Calculated properties

amorphous gallium zinc oxide with an atomic Ga:Zn ratio of 5:1, Ga atom (with a share of the trapped electrons; neighbours O at 1.90, 1.98 and 1.98 Å; nearest metal Ga at 2.58 Å; 1.62 Å from the defect) at an O vacancy (charge 0; the missing O was bonded to 2 Ga and 1 Zn; nearest metals Ga at 1.6 Å, Ga at 1.8 Å, Zn at 2.5 Å, Ga at 3.0 Å and Ga at 3.3 Å)
functional: r²SCAN
remark: a learned potential made the glass
s-electron gain inside the atomic sphere vs. the same atom with no defect: 0.12

methylated amorphous SiO2 (a model of SiOCH), with 2.8 Si-CH3 and 1.4 OH per nm², reaction O-H* + Al(iBu)3 → O-Al(iBu)2* + isobutane (Al(iBu)3 = triisobutylaluminium), 1.45 nm² cell, gas at 10 Pa
functional: transition-state theory on rev-vdW-DF2//r2SCAN+rVV10
remark: this method missed its lab check on sticking probabilities; one patch of a glass that a learned potential made; the slab may have a lower form
log10 k_r (reverse reaction, k_r in s⁻¹) at 250 °C: -3.3
decadic logarithm of the reaction probability per incident molecule at 250 °C: 0.0

e + RuF(CO)2 → F + Ru(CO)2+ + 2e (dissociative ionization, gas phase)
functional: ωB97M-V//ωB97X-D3(BJ)
remark: not checked against measurements
thermochemical threshold E_th(0 K): 12.07 eV

pristine Rh(111), N atom (bonded to 2 H and C, and to Rh of the surface) of intact adsorbed aniline, coverage 1.01 per nm²
functional: PBEsol ΔSCF on r2SCAN+rVV10 geometries
remark: not checked against measurements
core-level N 1s binding-energy shift (relative to N bonded to 2 H and C in gaseous aniline, after adding the adsorbate-free surface's work function): 0.25 eV